## NbN (P-6m2), vacancy-mediated migration of Cr, on Nb's site, paired with a vacancy of Nb
PBEsol on r²SCAN geometries results
remark: not checked against measurements; activation energies built on it missed their lab check
migration barrier within the (001) plane: 2.76 eV
upper-bound activation energy for migration in three dimensions: 3.32 eV
E_saddle,max (solute hops) − E_min (solute–vacancy pair): 2.00 eV

## TiTaN2 (I41/amd), vacancy-assisted diffusion of substitutional Rh on N sites, an ordered alloy
PBEsol on r²SCAN geometries results
remark: not checked against measurements; activation energies built on it missed their lab check
activation energy for migration in three dimensions: 2.73 eV
E_saddle,max (solute hops) − E_min (solute–vacancy pair): 1.21 eV

## diffusion of the pair of substitutional Ta and a vacancy on Ni sites in bulk CsCl-type NiAl
PBEsol results
remark: not checked against measurements
migration barrier Em: 2.62 eV

## Re (P63/mmc), Mn migration by the vacancy mechanism, on Re's site, paired with a vacancy of Re
optB86b-vdW on r²SCAN geometries results
remark: not checked against measurements
activation energy for migration in three dimensions: 1.56 eV
E_saddle,max (solute hops) − E_min (solute–vacancy pair): 1.35 eV
Eb(solute–vacancy), with Eb > 0 for attraction: 0.06 eV

## Ti2AlC (P63/mmc), vacancy-mediated migration of Zn, on Al's site, paired with a vacancy of Al
optB86b-vdW on r²SCAN geometries results
remark: not checked against measurements; activation energies built on it missed their lab check
migration barrier within the (001) plane: 0.82 eV
E_saddle,max (solute hops) − E_min (solute–vacancy pair): 0.55 eV

## RuSi (Pm-3m), vacancy-mediated migration of Os, on Ru's site, paired with a vacancy of Ru
PBEsol on r²SCAN geometries results
remark: not checked against measurements; sensitive to the numerical settings; activation energies built on it missed their lab check
activation energy for migration in three dimensions: 4.59 eV
E_saddle,max (solute hops) − E_min (solute–vacancy pair): 4.59 eV

## OsAl (Pm-3m), vacancy-mediated migration of Re, starting from Re on Os's site and a vacancy of Os, whose lowest pair has Re moved to Al's site
r²SCAN results
remark: not checked against measurements; an upper bound; activation energies built on it missed their lab check
activation energy for migration in three dimensions: 2.96 eV
E_saddle,max (solute hops) − E_min (solute–vacancy pair): 2.33 eV

## Al (Fm-3m), vacancy-mediated migration of Si, on Al's site, paired with a vacancy of Al
r²SCAN results
remark: not checked against measurements
activation energy for migration in three dimensions: 0.70 eV
E_saddle,max (solute hops) − E_min (solute–vacancy pair): 0.63 eV
Eb(solute–vacancy), with Eb > 0 for attraction: 0.08 eV

## hexagonal La2O3, Pd_i migration, path: the lowest for long-range travel within one plane, charge 0
r²SCAN results
remark: not checked against measurements
diffusion barrier: 0.12 eV

## diffusion of the pair of substitutional S and a vacancy on Si sites along the coincidence interface of Si-terminated NiSi2(111) with Si-terminated 3C-SiC(111), matched at 9:13 surface cells, rotated by 13.9°, SiC strained by 2.9% and 2.9%
RPBE results
remark: the same calculation in r2SCAN missed its lab check; an idealized interface
migration barrier along [-101]: 2.12 eV
migration barrier along [1-21]: 2.12 eV
excess migration barrier over bulk for the easiest direction: 0.76 eV
migration barrier in the easiest direction minus the bulk's, plus the segregation energy: -0.15 eV

## Mo3Al (Pm-3n), vacancy-mediated migration of K, on Mo's site, paired with a vacancy of Mo
PBEsol on r²SCAN geometries results
remark: not checked against measurements; activation energies built on it missed their lab check
migration energy along [010]: 4.69 eV
upper-bound activation energy for migration in three dimensions: 5.26 eV
E_saddle,max (solute hops) − E_min (solute–vacancy pair): 4.69 eV

## diffusion of the pair of substitutional Mg and a vacancy on Si sites along the (211) twin boundary in C11b MoSi2
RPBE results
remark: not checked against measurements
migration barrier along [1-20]: 1.93 eV
migration barrier along [21-5]: 1.93 eV
excess migration barrier over bulk for the easiest direction: 1.15 eV

## BN (F-43m), O migration by the vacancy mechanism, path: the lowest for long-range travel, on N's site, paired with a vacancy of N, charge +2
HSE06 results
remark: the pair may not be bound; not checked against measurements
diffusion barrier: 7.02 eV

## diffusion of the pair of substitutional Ti and a vacancy on Ni sites along the (110) twin boundary in MnP-type NiSi
PBEsol results
remark: not checked against measurements
migration barrier along [001]: 2.35 eV
migration barrier along [1-10]: 2.62 eV
excess migration barrier over bulk for the easiest direction: 0.03 eV
migration barrier in the easiest direction minus the bulk's, plus the segregation energy: -1.21 eV

## Ni3Si (Pm-3m), Zn migration by the vacancy mechanism, on Ni's site, paired with a vacancy of Ni
optB86b-vdW on r²SCAN geometries results
remark: not checked against measurements; an upper bound; activation energies built on it missed their lab check
activation energy for migration in three dimensions: 0.98 eV
E_saddle,max (solute hops) − E_min (solute–vacancy pair): 0.57 eV

## Ta2AlC (P63/mmc), Zn_i migration
r²SCAN results
remark: not checked against measurements
migration barrier within the (001) plane: 0.54 eV
upper-bound activation energy for migration in three dimensions: 8.71 eV
highest saddle-point energy along the Zn diffusion path relative to bulk Zn: 1.99 eV

## NiSi2 (Fm-3m), Bi migration by the vacancy mechanism, on Si's site, paired with a vacancy of Si
PBEsol on r²SCAN geometries results
remark: not checked against measurements; an upper bound; activation energies built on it missed their lab check
activation energy for migration in three dimensions: 1.50 eV
E_saddle,max (solute hops) − E_min (solute–vacancy pair): 0.51 eV

## Nb4N3 (I4/mmm), Ag_i migration
r²SCAN results
remark: not checked against measurements
migration barrier within the (001) plane: 3.17 eV
upper-bound activation energy for migration in three dimensions: 4.08 eV
highest saddle-point energy along the Ag diffusion path relative to bulk Ag: 9.18 eV

## RhAl (Pm-3m), Ti migration by the vacancy mechanism, on Al's site, paired with a vacancy of Al
r²SCAN results
remark: not checked against measurements; activation energies built on it missed their lab check
activation energy for migration in three dimensions: 2.84 eV
E_saddle,max (solute hops) − E_min (solute–vacancy pair): 2.84 eV

## TaSi2 (P6222), In migration by the vacancy mechanism, on Si's site, paired with a vacancy of Si
r²SCAN results
remark: not checked against measurements; activation energies built on it missed their lab check
migration barrier within the (001) plane: 1.01 eV
upper-bound activation energy for migration in three dimensions: 1.03 eV
E_saddle,max (solute hops) − E_min (solute–vacancy pair): 0.73 eV

## V2N (P-31m), vacancy-mediated migration of Re, on V's site, paired with a vacancy of V
PBEsol on r²SCAN geometries results
remark: not checked against measurements; activation energies built on it missed their lab check
migration barrier within the (001) plane: 3.47 eV
upper-bound activation energy for migration in three dimensions: 3.47 eV
E_saddle,max (solute hops) − E_min (solute–vacancy pair): 3.53 eV

## TaB2 (P6/mmm), Ru_i migration
RPBE on r²SCAN geometries results
remark: not checked against measurements
migration barrier within the (001) plane: 3.91 eV
upper-bound activation energy for migration in three dimensions: 4.07 eV
highest saddle-point energy along the Ru diffusion path relative to bulk Ru: 9.82 eV
energy cost of the true interstitial over the most stable form, where it replaces a host atom on its site: 3.71 eV
migration barrier for purely interstitial diffusion, without occupying a host lattice site: 0.20 eV

## HfC (Fm-3m), Rh_i migration
r²SCAN results
remark: not checked against measurements
activation energy for migration in three dimensions: 1.51 eV
highest saddle-point energy along the Rh diffusion path relative to bulk Rh: 8.94 eV
energy cost of the true interstitial over the most stable form, where it replaces a host atom on its site: 0.91 eV
migration barrier for purely interstitial diffusion, without occupying a host lattice site: 0.60 eV

## diffusion of the W vacancy along the coincidence interface of tetragonal WSi2(110) with N-terminated TiN(111), matched at 4:9 surface cells, rotated by 0.2°, TiN strained by 1.2% and 0.4%
PBEsol results
remark: the same calculation in r2SCAN missed its lab check; an idealized interface
migration barrier along [-111]: 2.32 eV
excess migration barrier over bulk for the easiest direction: -3.71 eV
migration barrier in the easiest direction minus the bulk's, plus the segregation energy: -5.93 eV